DFT results

[transition-state theory on RPBE with r2SCAN+rVV10's prefactor] isolated Cu adatom on Al(111) whose top layer contains Zn at a fraction of 1/4 (remark: not checked against measurements; the added element's arrangement is assumed): rate per path of hopping in the easiest direction (25 °C) = 9.5e+09 s⁻¹, rate per path of hopping in the easiest direction (100 °C) = 3e+10 s⁻¹, rate per path of hopping in the easiest direction (250 °C) = 1.1e+11 s⁻¹
[transition-state theory on RPBE with PBEsol's prefactor] isolated W adatom on Pt(111) under 3% biaxial tensile strain (remark: not checked against measurements; the adatom is metastable, as it's lower once it enters or rearranges the surface): rate per path of hopping in the easiest direction (25 °C) = 4000 s⁻¹, rate per path of hopping in the easiest direction (100 °C) = 260000 s⁻¹, rate per path of hopping in the easiest direction (250 °C) = 3e+07 s⁻¹, rate per path of hopping in the easiest direction (400 °C) = 4.3e+08 s⁻¹
[transition-state theory on RPBE with r2SCAN+rVV10's prefactor] isolated W adatom on Ru(0001) whose top layer contains Mo at a fraction of 1/4 (remark: not checked against measurements; the added element's arrangement is assumed): rate per path of hopping in the easiest direction (25 °C) = 1e-05 s⁻¹, rate per path of hopping in the easiest direction (100 °C) = 0.033 s⁻¹, rate per path of hopping in the easiest direction (250 °C) = 330 s⁻¹, rate per path of hopping in the easiest direction (400 °C) = 54000 s⁻¹
[transition-state theory on r2SCAN+rVV10 with PBEsol's prefactor] a single Ta adatom on Rh(111) under 3% of biaxial tension (remark: not checked against measurements; the slab's magnetism may be an artefact): rate per path of hopping in the easiest direction (25 °C) = 210000 s⁻¹, rate per path of hopping in the easiest direction (100 °C) = 5.4e+06 s⁻¹, rate per path of hopping in the easiest direction (250 °C) = 2.2e+08 s⁻¹, rate per path of hopping in the easiest direction (400 °C) = 1.7e+09 s⁻¹
[transition-state theory on RPBE with r2SCAN+rVV10's prefactor] lone W adatom on 3% biaxially compressed Cu(100) (remark: not checked against measurements; the adatom is metastable, as it's lower once it enters or rearranges the surface; functionals disagree on its spin): rate per path of hopping in the easiest direction (25 °C) = 120 s⁻¹, rate per path of hopping in the easiest direction (100 °C) = 14000 s⁻¹, rate per path of hopping in the easiest direction (250 °C) = 3.2e+06 s⁻¹, rate per path of hopping in the easiest direction (400 °C) = 6.5e+07 s⁻¹
[transition-state theory on RPBE with r2SCAN+rVV10's prefactor] O/Au(100) (single adatom) (remark: the same calculation in r2SCAN+rVV10 missed its lab check on barriers; only a scale, as the barrier is under 3 kT): rate per path of hopping in the easiest direction (25 °C) = 3.1e+11 s⁻¹, rate per path of hopping in the easiest direction (100 °C) = 5.3e+11 s⁻¹, rate per path of hopping in the easiest direction (250 °C) = 9.6e+11 s⁻¹, rate per path of hopping in the easiest direction (400 °C) = 1.3e+12 s⁻¹